{"compound": "Sn2PbSiGe4", "space_group": "Pm", "method": "DFT-LDA", "N(E) within ~0.2 eV of E_F [states/eV per atom]": 0.095}